DFT results

r²SCAN+rVV10 with HSE06 band edges predicts that the Rb$_{2}$TeCl$_{6}$(110)/MgTe$_{2}$(110) heterojunction, fit 2 has a valence band step from MgTe$_{2}$ to Rb$_{2}$TeCl$_{6}$ of -2.80 eV and a conduction band step from MgTe$_{2}$ to Rb$_{2}$TeCl$_{6}$ of -1.47 eV. r²SCAN+rVV10 predicts that P63/mmc VP(10-10) on Pm-3m LaPd3(110) has a work of separation W$_{sep}$ of 2.82 J m-2, a minimum interfacial distance of 2.29 Å and a work function of VP minus that of LaPd$_{3}$ of 0.763 eV. r²SCAN+rVV10 with HSE06 band edges predicts that the Si(110)/MoO$_{3}$(100) heterojunction has a valence band step from MoO$_{3}$ to Si of 2.33 eV and a conduction band step from MoO$_{3}$ to Si of 0.238 eV. DFT-r2SCAN gives MgZn4Se5 (space group P3m1) a modulus of rigidity of 26 GPa and an E of 68 GPa. r²SCAN with HSE06 band edges predicts that TcTi on amorphous Al2O3 (remark: a learned potential made the glass; doubtful) has a Schottky barrier to the valence band of 4.36 eV. r²SCAN+rVV10 predicts that I4/mmm In(101) on C2/m Hf2Te(100), fit 3 has a work of separation W$_{sep}$ of 1.40 J m-2, a minimum interfacial distance of 3.06 Å and a work function of In minus that of Hf$_{2}$Te of -0.0841 eV. r²SCAN+rVV10 predicts that Be(0001) grown on HfB$_{2}$(0001), fit 2 has a work of separation W$_{sep}$ of 4.26 J m-2, a minimum interfacial distance of 2.51 Å and a work function of Be minus that of HfB$_{2}$ of 0.583 eV. r²SCAN+rVV10 with HSE06 band edges gives a Pd(100) contact to Cu$_{2}$CdSiTe$_{4}$(001) (remark: this method failed a lab check: a barrier's change between two metals on one substrate) a Schottky barrier to the conduction band of 0.848 eV and a Schottky barrier to the valence band of 0.291 eV. r²SCAN+rVV10 with HSE06 band edges predicts that the CdZnTe$_{2}$(100) [zincblende (110)]/CuGaSe$_{2}$(110) heterojunction has a valence band step from CuGaSe$_{2}$ to CdZnTe$_{2}$ of -0.0905 eV and a conduction band step from CuGaSe$_{2}$ to CdZnTe$_{2}$ of 0.0749 eV. r²SCAN+rVV10 gives P63/mmc Ti(0001) on F-43m InAs(110), fit 2 (remark: this method failed a lab check: work of separation) a work of separation W$_{sep}$ of 2.61 J m-2. r²SCAN+rVV10 predicts that Sm(0001) grown on WS$_{2}$(0001) has a minimum interfacial distance of 2.79 Å and an interface dipole Δ of -1.15 eV. HSE06 with r²SCAN's spin-orbit shift predicts that a vertical InSe/GeI$_{2}$ heterostructure of monolayers has a calculated band gap E$_{g}$ of GeI$_{2}$ of 2.66 eV and a calculated band gap E$_{g}$ of InSe of 2.39 eV.